DFT results

According to r2SCAN, CsRbLi₂O₂ (space group Immm, #71) has a net moment of 0.00 μB/atom.
At the r2SCAN level, YRuAsO (space group P4/nmm, #129) shows a density of 7.14 g/cm³, an energy above competing phases of -31 meV/atom, a cohesive energy of 6.09 eV/atom and a states at Fermi level of 0.24 per eV per atom.